| Crystal | Space group | Theory | Result |
|---|---|---|---|
| RhNb3C | Cmcm, orthorhombic | r2SCAN meta-GGA | free-carrier plasma energy without interband screening 3.62 eV; lowest principal unscreened plasma frequency 3.35 eV; lowest plasmon excitation energy 20.76 eV; Q_LSP (−ε′/ε″) at 633 nm 0.05; opaque-surface solar absorptance α_sol 39 %; fraction of daylight transmitted by a 10-nm-thick film 19 % |
| RuZr6As2 | P-62m, hexagonal | r2SCAN meta-GGA | free-carrier plasma energy without interband screening 3.28 eV; lowest principal unscreened plasma frequency 2.43 eV; lowest plasmon excitation energy 17.94 eV; Q_LSP (−ε′/ε″) at 633 nm 0.09; opaque-surface solar absorptance α_sol 41 %; fraction of daylight transmitted by a 10-nm-thick film 23 % |
| Al6PtY2Si4 | R-3m, rhombohedral | r2SCAN meta-GGA | free-carrier plasma energy without interband screening 3.98 eV; lowest principal unscreened plasma frequency 2.00 eV; lowest plasmon excitation energy 16.10 eV; opaque-surface solar absorptance α_sol 48 %; fraction of daylight transmitted by a 10-nm-thick film 23 %; bandwidth of hyperbolic dispersion 0.15 eV |
| CuPt4Y2Si3 | P-4m2, tetragonal | r2SCAN meta-GGA | free-carrier plasma energy without interband screening 4.38 eV; lowest principal unscreened plasma frequency 2.96 eV; lowest plasmon excitation energy 17.83 eV; Q_LSP (−ε′/ε″) at 633 nm 0.08; opaque-surface solar absorptance α_sol 43 %; fraction of daylight transmitted by a 10-nm-thick film 33 % |